Computed values

We ran PBEsol on OZn (at 8 GPa) and found that its hole mass (harmonic mean over directions) is 0.442 m_e, its shear modulus (Hill average) is 32.28 GPa, its Young's modulus (Hill average) is 91.43 GPa, its elastic constant C11 is 227.0 GPa and its elastic constant C12 is 166.1 GPa. As measured, OZn (P63mc) at ambient pressure has a hole mass of 0.59 m_e (overall value) and a Young's modulus of 116 GPa (ceramic, 298 K, 1.8% porosity). As measured, OZn (wurtzite, P63mc) at ambient pressure has a shear modulus of 46.3 GPa (single crystal, 298 K, Hill average from single-crystal constants, ultrasonic pulse) and a C12 of 117 GPa (298 K). As measured, OZn (zincite, P63mc) at ambient pressure has a C11 of 209.7 GPa (single crystal, 298 K).

When InAlPAs (Pmm2) (-1.5% biaxial strain in the (001) plane) is calculated with WC, the hole mass (harmonic mean over directions) is 0.178 m_e.

When BGeLiO4 (#82) is calculated with LDA (remark: doubtful), the hole mass (harmonic mean over directions) is 3.266 m_e.

We ran LDA on wurtzite BP and found that its hole mass (harmonic mean over directions) is 0.366 m_e.

When AlAs (-1.6% biaxial strain in the (110) plane) is calculated with PBE+D4, the hole mass (harmonic mean over directions) is 0.249 m_e, the energy relative to the unstrained cell is 5.641 meV/atom and the mean in-plane stress, positive in tension is -2.462 GPa.

We ran PBEsol+D3 on ClNa and found that its hole mass (harmonic mean over directions) is 1.242 m_e.

When B3 BeSe is calculated with PBE, the hole mass (harmonic mean over directions) is 0.358 m_e.

We ran MS2 on cubic AsB (#216) (-0.8% biaxial strain in the (111) plane) and found that its hole mass (harmonic mean over directions) is 0.256 m_e, its energy relative to the unstrained cell is 2.364 meV/atom and its mean in-plane stress, positive in tension is -3.256 GPa.

When LiNbO2 (#194) (at 8 GPa) is calculated with PBEsol, the hole mass (harmonic mean over directions) is 0.611 m_e.

When AlBP2 (P3m1) (-0.5% biaxial strain in the (11-20) plane) is calculated with LDA (remark: doubtful: the gap is so narrow that the bands may be inverted), the hole mass (harmonic mean over directions) is 0.410 m_e.

We ran TASK on CsAu (Pm-3m) (-1.2% biaxial strain in the (110) plane) and found that its hole mass (harmonic mean over directions) is 0.234 m_e.

When AlIn2PSb2 (#119) is calculated with PBEsol (remark: doubtful: the gap is so narrow that the bands may be inverted), the hole mass (harmonic mean over directions) is 0.056 m_e.

We ran PBE+D3(BJ) on hexagonal La2O2S (+1.6% biaxial strain in the (0001) plane) and found that its hole mass (harmonic mean over directions) is 1.886 m_e, its energy relative to the unstrained cell is 5.533 meV/atom and its mean in-plane stress, positive in tension is 2.814 GPa.

We ran PBEsol on Al2N3Sc (#156) and found that its hole mass (harmonic mean over directions) is 1.758 m_e, its shear modulus (Hill average) is 60.66 GPa, its Young's modulus (Hill average) is 163.3 GPa, its elastic constant C11 is 307.8 GPa and its elastic constant C12 is 116.0 GPa.

We ran LAK on cubic BaF2 (#225) (remark: doubtful) and found that its hole mass (harmonic mean over directions) is 3.738 m_e.

When As3BGaIn (#44) is calculated with r2SCAN (remark: doubtful: the gap is so narrow that the bands may be inverted), the hole mass (harmonic mean over directions) is 0.094 m_e.

When rock-salt ILi (+1.5% biaxial strain in the (001) plane, other dimensions held) is calculated with LDA, the hole mass (harmonic mean over directions) is 0.764 m_e, the energy relative to the unstrained cell is 1.994 meV/atom and the mean in-plane stress, positive in tension is 0.858 GPa.

When beta-cristobalite-type GeO2 (#122) is calculated with GLLB-SC (remark: doubtful), the hole mass (harmonic mean over directions) is 3.043 m_e.

When fluorite CdF2 (Fm-3m) (+0.8% biaxial strain in the (001) plane) is calculated with PBEsol (remark: doubtful), the hole mass (harmonic mean over directions) is 2.750 m_e.

We ran PBEsol on AlN2Y (#156) and found that its hole mass (harmonic mean over directions) is 1.877 m_e, its shear modulus (Hill average) is 42.83 GPa, its Young's modulus (Hill average) is 116.5 GPa, its elastic constant C11 is 201.1 GPa and its elastic constant C12 is 92.31 GPa.

We ran PBE+D3(BJ) on Al2AsSb (P-4m2) (+1.5% biaxial strain in the (001) plane, other dimensions held) and found that its hole mass (harmonic mean over directions) is 0.179 m_e, its energy relative to the unstrained cell is 4.841 meV/atom and its mean in-plane stress, positive in tension is 1.969 GPa.

When β-CSi (+0.5% biaxial strain in the (001) plane) is calculated with PBEsol, the hole mass (harmonic mean over directions) is 0.486 m_e, the energy relative to the unstrained cell is 0.527 meV/atom and the mean in-plane stress, positive in tension is 2.113 GPa. In the lab, unstrained CSi (3C, F-43m) shows a hole mass of 0.45 m_e.

When Cd2SSe (#115) (+1% uniaxial strain along [001]) is calculated with GLLB-SC, the hole mass (harmonic mean over directions) is 0.318 m_e.

We ran PBE on CdMg3Te4 (#8) and found that its hole mass (harmonic mean over directions) is 0.372 m_e and its energy of mixing from CdTe and MgTe in the P63mc structure is 1.856 meV/atom.

When AlAs4Ga2In (#115) (on the lattice of InGa2AlP4) is calculated with PBE+D4, the hole mass (harmonic mean over directions) is 0.157 m_e.

When InN2Sc (#160) is calculated with PBEsol (remark: doubtful), the hole mass (harmonic mean over directions) is 0.936 m_e.

When CsF3Hg (#221) (on the lattice of CsCdF3) is calculated with revPBE (remark: doubtful), the hole mass (harmonic mean over directions) is 0.861 m_e.

We ran r2SCAN on C2HfSi (#156) and found that its hole mass (harmonic mean over directions) is 1.054 m_e.

We ran r2SCAN on CsBrF6 (R-3) (remark: doubtful) and found that its hole mass (harmonic mean over directions) is 3.921 m_e.

We ran GLLB-SC on CuKNa2O2 (#107) (at 12 GPa) (remark: doubtful) and found that its hole mass (harmonic mean over directions) is 2.487 m_e.

When LuRbS2 (#166) is calculated with PBEsol, the hole mass (harmonic mean over directions) is 0.476 m_e, the shear modulus (Hill average) is 30.95 GPa, the Young's modulus (Hill average) is 76.62 GPa, the elastic constant C11 is 94.51 GPa and the elastic constant C12 is 24.50 GPa.

When cubic AgBiCl6Cs2 (at 2 GPa) is calculated with PBEsol, the hole mass (harmonic mean over directions) is 0.355 m_e.